Relaxed structures from a DFT study of SiH3N(CH3)2 adsorbed on Co/Si-terminated CoSi(100) precovered with 0.6 iPr-dad per nm²

They can include metastable forms and reference structures, such as a clean host or a free molecule. Learned potentials proposed many of the starting structures, and made any amorphous part.

A slab (C10Co64H25N3Si65), relaxed in rev-vdW-DF2 with the first 64 atoms held:
167
Lattice="12.4992 0 0 0 12.4992 0 0 0 27.5" pbc="T T F"
Co 0 2.219 6
Co 6.25 2.219 6
Co 3.125 5.344 6
Co 9.374 5.344 6
Co 0 8.469 6
Co 6.25 8.469 6
Co 3.125 11.594 6
Co 9.374 11.594 6
Si 0.983 0 6.055
Si 7.232 0 6.055
Si 4.107 3.125 6.055
Si 10.357 3.125 6.055
Si 0.983 6.25 6.055
Si 7.232 6.25 6.055
Si 4.107 9.374 6.055
Si 10.357 9.374 6.055
Si 4.687 0.58 6.874
Si 10.937 0.58 6.874
Co 2.468 1.562 6.929
Co 8.718 1.562 6.929
Si 1.562 3.704 6.874
Si 7.812 3.704 6.874
Co 5.593 4.687 6.929
Co 11.842 4.687 6.929
Si 4.687 6.829 6.874
Si 10.937 6.829 6.874
Co 2.468 7.812 6.929
Co 8.718 7.812 6.929
Si 1.562 9.954 6.874
Si 7.812 9.954 6.874
Co 5.593 10.937 6.929
Co 11.842 10.937 6.929
Co 4.687 2.468 8.21
Co 10.937 2.468 8.21
Co 1.562 5.593 8.21
Co 7.812 5.593 8.21
Co 4.687 8.718 8.21
Co 10.937 8.718 8.21
Co 1.562 11.842 8.21
Co 7.812 11.842 8.21
Si 0.58 1.562 8.264
Si 6.829 1.562 8.264
Si 3.704 4.687 8.264
Si 9.954 4.687 8.264
Si 0.58 7.812 8.264
Si 6.829 7.812 8.264
Si 3.704 10.937 8.264
Si 9.954 10.937 8.264
Co 5.344 0 9.138
Co 11.594 0 9.138
Si 3.125 0.983 9.084
Si 9.374 0.983 9.084
Co 2.219 3.125 9.138
Co 8.469 3.125 9.138
Si 0 4.107 9.084
Si 6.25 4.107 9.084
Co 5.344 6.25 9.138
Co 11.594 6.25 9.138
Si 3.125 7.232 9.084
Si 9.374 7.232 9.084
Co 2.219 9.374 9.138
Co 8.469 9.374 9.138
Si 0 10.357 9.084
Si 6.25 10.357 9.084
Co 0.011 2.208 10.428
Co 6.266 2.222 10.421
Co 3.134 5.331 10.421
Co 9.395 5.354 10.439
Co 0.002 8.465 10.443
Co 6.252 8.457 10.414
Co 3.136 11.606 10.421
Co 9.379 11.594 10.415
Si 0.978 0 10.5
Si 7.231 0.019 10.476
Si 4.107 3.129 10.489
Si 10.362 3.115 10.498
Si 0.98 6.233 10.501
Si 7.242 6.251 10.487
Si 4.104 9.372 10.485
Si 10.359 9.369 10.515
Si 4.7 0.575 11.29
Si 10.955 0.566 11.325
Co 8.743 1.549 11.311
Si 1.573 3.678 11.311
Si 7.821 3.697 11.308
Co 11.859 4.647 11.32
Co 5.614 4.664 11.305
Si 4.683 6.81 11.29
Si 10.955 6.846 11.29
Co 2.486 7.767 11.302
Si 1.592 9.94 11.282
Si 7.798 9.965 11.285
Co 5.598 10.915 11.289
Co 2.461 1.559 11.355
Co 8.742 7.819 11.361
Co 11.868 10.893 11.373
Co 4.741 2.483 12.589
Co 10.997 2.485 12.635
Co 1.588 5.546 12.617
Co 7.846 5.619 12.612
Co 4.724 8.731 12.597
Co 1.608 11.853 12.613
Co 7.814 11.892 12.585
Si 6.816 7.803 12.732
Si 9.897 10.987 12.681
Si 3.73 4.665 12.833
Si 9.985 4.663 12.842
Si 0.648 7.79 12.844
Co 10.959 8.76 12.759
Si 3.752 10.917 12.846
Si 0.589 1.507 12.893
Si 6.862 1.567 12.862
Co 11.581 6.23 13.348
Si 3.24 0.882 13.445
Co 8.459 3.089 13.429
Co 5.325 6.198 13.401
Co 2.27 9.305 13.381
Co 5.337 12.461 13.4
Si 9.431 0.966 13.488
Si 0.053 4.049 13.543
Si 6.338 4.078 13.473
Si 9.448 7.094 13.483
Si 3.209 7.162 13.47
Co 8.425 9.375 13.468
Si 0.225 10.286 13.513
Si 6.31 10.344 13.453
Co 11.494 12.413 13.5
Co 2.289 3 13.563
H 3.175 2.837 14.787
C 10.918 9.259 14.777
N 8.809 8.075 14.961
N 11.7 10.479 14.971
C 9.489 9.278 15.166
H 7.056 7.027 15.345
H 11.433 8.407 15.257
N 12.44 4.118 15.524
H 11.387 5.965 15.526
Si 1.7 3.439 15.649
H 0.689 6.106 15.643
H 12.397 0.368 15.829
H 11.441 2.265 15.764
H 10.394 3.693 15.885
C 7.826 7.546 15.949
H 1.411 11.939 15.906
C 12.315 5.526 15.966
H 9.149 9.918 15.989
C 11.386 3.29 16.148
H 6.74 9.425 16.148
H 8.924 5.685 16.187
H 2.381 4.551 16.391
H 1.307 9.411 16.386
C 12.122 10.786 16.363
C 0.428 12.075 16.384
H 1.508 2.33 16.639
C 8.532 6.501 16.812
C 7.142 8.62 16.782
H 11.191 10.941 16.942
C 0.422 9.644 17.004
H 12.23 5.577 17.065
H 12.327 8.726 17.117
H 11.512 3.287 17.244
H 6.298 8.165 17.32
H 9.366 6.955 17.373
H 0.586 12.418 17.418
H 7.824 6.067 17.534
H 7.82 9.058 17.53
H 0.766 9.945 18.004

A slab (C10Co64H25N3Si65), relaxed in rev-vdW-DF2 with the first 64 atoms held:
167
Lattice="12.4992 0 0 0 12.4992 0 0 0 27.5" pbc="T T F"
Co 0 2.219 6
Co 6.25 2.219 6
Co 3.125 5.344 6
Co 9.374 5.344 6
Co 0 8.469 6
Co 6.25 8.469 6
Co 3.125 11.594 6
Co 9.374 11.594 6
Si 0.983 0 6.055
Si 7.232 0 6.055
Si 4.107 3.125 6.055
Si 10.357 3.125 6.055
Si 0.983 6.25 6.055
Si 7.232 6.25 6.055
Si 4.107 9.374 6.055
Si 10.357 9.374 6.055
Si 4.687 0.58 6.874
Si 10.937 0.58 6.874
Co 2.468 1.562 6.929
Co 8.718 1.562 6.929
Si 1.562 3.704 6.874
Si 7.812 3.704 6.874
Co 5.593 4.687 6.929
Co 11.842 4.687 6.929
Si 4.687 6.829 6.874
Si 10.937 6.829 6.874
Co 2.468 7.812 6.929
Co 8.718 7.812 6.929
Si 1.562 9.954 6.874
Si 7.812 9.954 6.874
Co 5.593 10.937 6.929
Co 11.842 10.937 6.929
Co 4.687 2.468 8.21
Co 10.937 2.468 8.21
Co 1.562 5.593 8.21
Co 7.812 5.593 8.21
Co 4.687 8.718 8.21
Co 10.937 8.718 8.21
Co 1.562 11.842 8.21
Co 7.812 11.842 8.21
Si 0.58 1.562 8.264
Si 6.829 1.562 8.264
Si 3.704 4.687 8.264
Si 9.954 4.687 8.264
Si 0.58 7.812 8.264
Si 6.829 7.812 8.264
Si 3.704 10.937 8.264
Si 9.954 10.937 8.264
Co 5.344 0 9.138
Co 11.594 0 9.138
Si 3.125 0.983 9.084
Si 9.374 0.983 9.084
Co 2.219 3.125 9.138
Co 8.469 3.125 9.138
Si 0 4.107 9.084
Si 6.25 4.107 9.084
Co 5.344 6.25 9.138
Co 11.594 6.25 9.138
Si 3.125 7.232 9.084
Si 9.374 7.232 9.084
Co 2.219 9.374 9.138
Co 8.469 9.374 9.138
Si 0 10.357 9.084
Si 6.25 10.357 9.084
Co 0.013 2.223 10.422
Co 6.267 2.213 10.422
Co 3.132 5.337 10.428
Co 9.385 5.351 10.432
Co 0.016 8.458 10.419
Co 6.266 8.467 10.42
Co 3.134 11.602 10.428
Co 9.395 11.588 10.417
Si 0.982 0.011 10.498
Si 7.235 0.006 10.471
Si 4.109 3.122 10.491
Si 10.358 3.123 10.498
Si 0.98 6.24 10.506
Si 7.235 6.253 10.498
Si 4.112 9.362 10.482
Si 10.362 9.376 10.482
Si 4.712 0.563 11.313
Si 10.947 0.574 11.296
Co 8.737 1.545 11.302
Si 1.572 3.688 11.319
Si 7.816 3.696 11.306
Co 5.609 4.659 11.307
Co 11.851 4.651 11.329
Si 4.693 6.815 11.3
Si 10.938 6.832 11.286
Co 2.489 7.783 11.317
Si 1.558 9.942 11.297
Si 7.833 9.946 11.295
Co 5.603 10.909 11.334
Co 11.861 10.909 11.297
Co 2.466 1.564 11.357
Co 8.71 7.836 11.351
Co 4.743 2.462 12.595
Co 10.995 2.482 12.62
Co 1.572 5.562 12.627
Co 7.843 5.611 12.624
Co 4.745 8.727 12.604
Co 10.989 8.753 12.593
Co 7.813 11.836 12.551
Co 1.594 11.866 12.618
Si 3.701 10.924 12.722
Si 6.852 1.522 12.841
Si 3.723 4.679 12.81
Si 9.969 4.667 12.845
Si 9.956 10.919 12.798
Si 0.615 1.555 12.901
Si 0.622 7.798 12.86
Si 6.867 7.779 12.855
Si 9.444 0.916 13.444
Co 8.451 3.061 13.416
Co 5.318 6.194 13.413
Co 11.57 6.235 13.355
Co 2.219 9.331 13.405
Co 11.564 12.437 13.401
Si 3.225 0.899 13.483
Si 6.335 4.06 13.469
Si 3.201 7.186 13.475
Si 9.46 7.194 13.452
Si 6.329 10.24 13.481
Si 0.093 10.315 13.463
Co 5.324 12.433 13.523
Co 2.31 3.029 13.563
Si 0.038 4.051 13.566
Co 8.462 9.342 13.612
H 3.255 3.061 14.752
N 5.772 10.983 15.051
H 3.868 10.131 15.151
H 10.501 8.94 15.406
N 8.719 10.004 15.37
N 12.402 3.961 15.548
Si 1.74 3.525 15.64
H 11.824 1.92 15.683
H 0.135 6.068 15.684
H 10.487 3.087 15.827
C 6.808 11.535 15.829
C 4.638 10.445 15.884
H 10.965 5.461 15.978
H 5.484 8.44 15.954
C 8.089 11.036 15.979
C 11.537 2.894 16.102
C 12.036 5.265 16.147
C 9.853 9.421 16.153
H 10.989 11.284 16.239
H 3.797 12.422 16.235
H 2.295 4.766 16.274
H 8.743 7.585 16.529
H 6.527 12.368 16.477
C 5.097 9.205 16.646
H 1.722 2.467 16.707
C 4.021 11.5 16.794
H 8.653 11.56 16.758
C 10.722 10.44 16.897
C 9.315 8.339 17.092
H 11.642 2.867 17.199
H 12.237 5.255 17.232
H 4.247 8.769 17.193
H 11.657 9.942 17.196
H 3.075 11.113 17.2
H 5.887 9.457 17.37
H 10.146 7.835 17.611
H 4.674 11.748 17.644
H 10.251 10.83 17.812
H 8.65 8.779 17.852

A slab (C10Co64H25N3Si65), relaxed in rev-vdW-DF2 with the first 64 atoms held:
167
Lattice="12.4992 0 0 0 12.4992 0 0 0 27.5" pbc="T T F"
Co 0 2.219 6
Co 6.25 2.219 6
Co 3.125 5.344 6
Co 9.374 5.344 6
Co 0 8.469 6
Co 6.25 8.469 6
Co 3.125 11.594 6
Co 9.374 11.594 6
Si 0.983 0 6.055
Si 7.232 0 6.055
Si 4.107 3.125 6.055
Si 10.357 3.125 6.055
Si 0.983 6.25 6.055
Si 7.232 6.25 6.055
Si 4.107 9.374 6.055
Si 10.357 9.374 6.055
Si 4.687 0.58 6.874
Si 10.937 0.58 6.874
Co 2.468 1.562 6.929
Co 8.718 1.562 6.929
Si 1.562 3.704 6.874
Si 7.812 3.704 6.874
Co 5.593 4.687 6.929
Co 11.842 4.687 6.929
Si 4.687 6.829 6.874
Si 10.937 6.829 6.874
Co 2.468 7.812 6.929
Co 8.718 7.812 6.929
Si 1.562 9.954 6.874
Si 7.812 9.954 6.874
Co 5.593 10.937 6.929
Co 11.842 10.937 6.929
Co 4.687 2.468 8.21
Co 10.937 2.468 8.21
Co 1.562 5.593 8.21
Co 7.812 5.593 8.21
Co 4.687 8.718 8.21
Co 10.937 8.718 8.21
Co 1.562 11.842 8.21
Co 7.812 11.842 8.21
Si 0.58 1.562 8.264
Si 6.829 1.562 8.264
Si 3.704 4.687 8.264
Si 9.954 4.687 8.264
Si 0.58 7.812 8.264
Si 6.829 7.812 8.264
Si 3.704 10.937 8.264
Si 9.954 10.937 8.264
Co 5.344 0 9.138
Co 11.594 0 9.138
Si 3.125 0.983 9.084
Si 9.374 0.983 9.084
Co 2.219 3.125 9.138
Co 8.469 3.125 9.138
Si 0 4.107 9.084
Si 6.25 4.107 9.084
Co 5.344 6.25 9.138
Co 11.594 6.25 9.138
Si 3.125 7.232 9.084
Si 9.374 7.232 9.084
Co 2.219 9.374 9.138
Co 8.469 9.374 9.138
Si 0 10.357 9.084
Si 6.25 10.357 9.084
Co 0.016 2.222 10.422
Co 6.266 2.215 10.422
Co 9.386 5.336 10.43
Co 3.132 5.353 10.429
Co 0.021 8.466 10.422
Co 6.26 8.459 10.416
Co 3.144 11.595 10.42
Co 9.386 11.596 10.425
Si 0.984 0.01 10.478
Si 7.234 0.008 10.49
Si 4.106 3.127 10.491
Si 10.362 3.119 10.497
Si 0.983 6.246 10.512
Si 7.232 6.247 10.493
Si 4.109 9.367 10.485
Si 10.365 9.373 10.48
Si 4.703 0.565 11.289
Si 10.961 0.572 11.322
Co 8.743 1.545 11.317
Co 2.461 1.565 11.341
Si 1.575 3.692 11.32
Si 7.816 3.693 11.307
Co 5.606 4.656 11.302
Co 11.856 4.654 11.332
Si 4.691 6.816 11.303
Si 10.938 6.831 11.283
Co 8.734 7.796 11.298
Si 1.585 9.941 11.3
Si 7.806 9.946 11.291
Co 5.609 10.898 11.296
Co 11.853 10.921 11.334
Co 2.463 7.824 11.37
Co 4.738 2.466 12.592
Co 11.002 2.479 12.619
Co 1.57 5.555 12.643
Co 7.849 5.617 12.612
Co 4.731 8.723 12.599
Co 11.001 8.757 12.6
Co 1.564 11.829 12.56
Co 7.841 11.873 12.606
Si 9.95 10.951 12.736
Si 3.723 4.667 12.832
Si 9.973 4.675 12.831
Si 3.71 10.892 12.794
Si 0.609 1.533 12.878
Si 6.855 1.544 12.867
Si 0.631 7.782 12.863
Si 6.857 7.797 12.855
Si 3.213 0.855 13.437
Co 8.461 3.082 13.424
Co 5.326 6.192 13.402
Co 11.559 6.241 13.361
Si 9.459 7.219 13.441
Co 8.465 9.34 13.394
Co 5.32 12.423 13.392
Si 9.456 0.959 13.483
Si 6.339 4.069 13.471
Si 3.202 7.162 13.49
Si 0.081 10.251 13.483
Si 6.343 10.306 13.458
Co 11.567 12.447 13.543
Co 2.301 2.998 13.556
Si 0.038 4.053 13.571
Co 2.214 9.332 13.623
H 3.225 2.948 14.76
N 12.022 10.99 15.056
H 10.128 10.117 15.157
H 4.236 8.909 15.438
N 2.466 9.996 15.382
Si 1.709 3.389 15.648
N 12.411 3.97 15.554
H 11.621 2.005 15.672
H 0.396 6.03 15.73
C 0.563 11.539 15.832
H 10.418 3.303 15.856
H 11.148 5.638 15.91
H 11.774 8.453 15.942
C 10.896 10.437 15.889
C 1.841 11.034 15.985
C 11.446 2.996 16.111
C 12.176 5.308 16.145
C 3.588 9.403 16.176
H 9.999 12.387 16.237
H 4.742 11.257 16.264
H 2.329 4.53 16.4
H 0.287 12.367 16.489
H 1.59 2.251 16.623
H 2.461 7.581 16.55
C 11.37 9.199 16.644
C 10.269 11.482 16.803
H 2.406 11.556 16.765
C 4.463 10.417 16.921
C 3.031 8.333 17.117
H 11.563 2.945 17.206
H 12.303 5.268 17.24
H 10.524 8.744 17.182
H 5.39 9.91 17.229
H 9.347 11.069 17.238
H 12.154 9.456 17.374
H 3.851 7.82 17.642
H 10.935 11.761 17.633
H 3.99 10.815 17.831
H 2.363 8.785 17.867

A slab (C10Co64H25N3Si65), relaxed in rev-vdW-DF2 with the first 64 atoms held:
167
Lattice="12.4992 0 0 0 12.4992 0 0 0 27.5" pbc="T T F"
Co 0 2.219 6
Co 6.25 2.219 6
Co 3.125 5.344 6
Co 9.374 5.344 6
Co 0 8.469 6
Co 6.25 8.469 6
Co 3.125 11.594 6
Co 9.374 11.594 6
Si 0.983 0 6.055
Si 7.232 0 6.055
Si 4.107 3.125 6.055
Si 10.357 3.125 6.055
Si 0.983 6.25 6.055
Si 7.232 6.25 6.055
Si 4.107 9.374 6.055
Si 10.357 9.374 6.055
Si 4.687 0.58 6.874
Si 10.937 0.58 6.874
Co 2.468 1.562 6.929
Co 8.718 1.562 6.929
Si 1.562 3.704 6.874
Si 7.812 3.704 6.874
Co 5.593 4.687 6.929
Co 11.842 4.687 6.929
Si 4.687 6.829 6.874
Si 10.937 6.829 6.874
Co 2.468 7.812 6.929
Co 8.718 7.812 6.929
Si 1.562 9.954 6.874
Si 7.812 9.954 6.874
Co 5.593 10.937 6.929
Co 11.842 10.937 6.929
Co 4.687 2.468 8.21
Co 10.937 2.468 8.21
Co 1.562 5.593 8.21
Co 7.812 5.593 8.21
Co 4.687 8.718 8.21
Co 10.937 8.718 8.21
Co 1.562 11.842 8.21
Co 7.812 11.842 8.21
Si 0.58 1.562 8.264
Si 6.829 1.562 8.264
Si 3.704 4.687 8.264
Si 9.954 4.687 8.264
Si 0.58 7.812 8.264
Si 6.829 7.812 8.264
Si 3.704 10.937 8.264
Si 9.954 10.937 8.264
Co 5.344 0 9.138
Co 11.594 0 9.138
Si 3.125 0.983 9.084
Si 9.374 0.983 9.084
Co 2.219 3.125 9.138
Co 8.469 3.125 9.138
Si 0 4.107 9.084
Si 6.25 4.107 9.084
Co 5.344 6.25 9.138
Co 11.594 6.25 9.138
Si 3.125 7.232 9.084
Si 9.374 7.232 9.084
Co 2.219 9.374 9.138
Co 8.469 9.374 9.138
Si 0 10.357 9.084
Si 6.25 10.357 9.084
Co 0.013 2.219 10.426
Co 6.271 2.211 10.413
Co 3.135 5.338 10.426
Co 9.387 5.338 10.427
Co 0.013 8.463 10.429
Co 6.26 8.477 10.428
Co 3.145 11.594 10.427
Co 9.392 11.602 10.423
Si 7.24 0.006 10.489
Si 4.11 3.119 10.478
Si 10.356 3.133 10.482
Si 0.984 6.248 10.492
Si 7.229 6.248 10.483
Si 4.108 9.376 10.499
Si 10.36 9.374 10.491
Si 0.993 12.492 10.49
Si 4.718 0.567 11.306
Si 10.94 0.564 11.3
Co 2.494 1.541 11.347
Si 1.585 3.693 11.312
Si 7.821 3.691 11.31
Co 5.596 4.663 11.291
Co 11.855 4.673 11.32
Si 4.689 6.818 11.305
Si 10.947 6.821 11.308
Co 2.48 7.782 11.319
Co 8.722 7.787 11.293
Si 1.571 9.94 11.307
Si 7.822 9.947 11.296
Co 11.868 10.908 11.308
Co 5.595 10.952 11.35
Co 8.71 1.565 11.358
Co 4.723 2.459 12.577
Co 10.956 2.489 12.582
Co 1.596 5.603 12.613
Co 7.832 5.584 12.595
Co 4.725 8.723 12.619
Co 10.978 8.735 12.611
Co 1.631 11.866 12.618
Co 7.864 11.853 12.602
Si 0.578 1.564 12.743
Si 6.839 1.512 12.842
Si 3.714 4.657 12.838
Si 9.947 4.653 12.829
Si 3.749 10.899 12.848
Si 0.595 7.776 12.869
Si 6.856 7.779 12.865
Si 9.994 10.919 12.855
Si 6.29 4.051 13.43
Co 5.325 6.18 13.42
Si 9.432 7.2 13.417
Co 2.204 9.318 13.416
Co 8.463 9.323 13.399
Co 11.597 12.455 13.402
Si 3.216 0.88 13.5
Si 9.474 0.906 13.495
Co 2.2 3.078 13.517
Si 0.095 4.055 13.453
Co 11.549 6.168 13.455
Si 3.211 7.181 13.477
Si 0.098 10.323 13.469
Si 6.35 10.285 13.451
Co 8.504 3.012 13.601
Co 5.342 12.414 13.629
H 7.79 3.256 14.911
N 2.719 1.662 15.068
H 0.739 1 15.231
H 11.132 6.085 15.344
N 5.49 0.342 15.459
Si 9.481 3.18 15.712
H 7.119 11.563 15.707
C 3.813 2.129 15.837
H 10.884 2.66 15.752
C 1.57 1.203 15.934
H 8.408 6.457 15.853
H 4.959 10.263 15.92
H 2.216 11.623 15.927
C 5.002 1.467 16.047
N 9.691 4.815 16.339
C 10.948 5.488 16.32
C 6.301 11.944 16.34
H 3.635 3.032 16.426
H 1.006 3.253 16.388
H 11.788 4.791 16.425
H 7.619 5.066 16.629
C 8.544 5.662 16.614
C 1.922 12.402 16.647
H 5.615 1.914 16.838
H 8.765 2.453 16.815
C 5.434 10.758 16.78
C 1.125 2.289 16.907
H 11.007 6.257 17.11
H 1.045 12.038 17.203
H 7.549 0.975 17.294
H 0.152 2.012 17.339
H 6.054 10.015 17.306
H 2.746 0.057 17.36
H 4.64 11.096 17.464
C 6.938 0.102 17.563
H 8.654 6.154 17.598
H 1.839 2.415 17.734
H 7.604 11.864 18.034
H 6.193 0.403 18.316
